{"formula": "Ga4GeSb2Te", "sg": "I-42m, tetragonal", "xc": "Boltzmann equation in r2SCAN+rVV10", "κ_L,max/κ_L,min at 300 K (r2SCAN, BTE)": 1.14, "smallest principal value of the lattice thermal conductivity tensor at 300 K from the Boltzmann transport equation with r²SCAN [W/mK]": 12.33, "mean relative phonon linewidth at 300 K (dispersion-corrected r2SCAN) [%]": 0.8, "BTE-calculated mean phonon thermal conductivity κ_ph at 300 K using the r²SCAN functional [W/mK]": 13.46}
{"formula": "TiSn9O20", "sg": "C2/m, monoclinic", "xc": "Boltzmann equation in r2SCAN", "κ_L,max/κ_L,min at 300 K (r2SCAN, BTE)": 1.40, "smallest principal value of the lattice thermal conductivity tensor at 300 K from the Boltzmann transport equation with r²SCAN [W/mK]": 20.02, "⟨Γ/ω⟩ (phonon BTE, r2SCAN, 300 K) [%]": 0.97, "average lattice thermal conductivity at 300 K (r2SCAN) [W/mK]": 23.8}
{"formula": "BaMgCoN2", "sg": "C2/m, monoclinic", "xc": "Boltzmann equation in r2SCAN", "remark": "without scattering by spins", "κ_L,max/κ_L,min at 300 K (r2SCAN, BTE)": 1.70, "smallest principal value of the lattice thermal conductivity tensor at 300 K from the Boltzmann transport equation with r²SCAN [W/mK]": 3.40, "BTE-calculated mean phonon thermal conductivity κ_ph at 300 K using the r²SCAN functional [W/mK]": 4.62}
{"formula": "Cu2HgSiSeS3", "sg": "Cm", "xc": "Boltzmann equation in r2SCAN", "κ_L,max/κ_L,min at 300 K (r2SCAN, BTE)": 1.94, "smallest principal value of the lattice thermal conductivity tensor at 300 K from the Boltzmann transport equation with r²SCAN [W/mK]": 0.81, "r2SCAN average phonon linewidth-to-frequency ratio at 300 K [%]": 4.2, "BTE-calculated mean phonon thermal conductivity κ_ph at 300 K using the r²SCAN functional [W/mK]": 1.27}